First-principles data

Rb3PaSe8 [I-42m, No. 121]; r2SCAN+rVV10; convex hull distance ΔE_hull: 0.0 meV atom⁻¹; E_coh: 3.68 eV per atom; calculated density: 4.70 g cm⁻³; SOC-corrected formation energy: -1.102 eV per atom